DFT results

At the DFT (PBEsol) level, boron solute at the Σ7 CSL symmetric tilt boundary (321)[1̄11] in fcc rhodium (A = 0.81 nm² per solute) (remark: the same calculation in r2SCAN missed its lab check) shows a segregation energy from an interstitial site in bulk Rh (negative if bound) (most stable site) of -1.30 eV.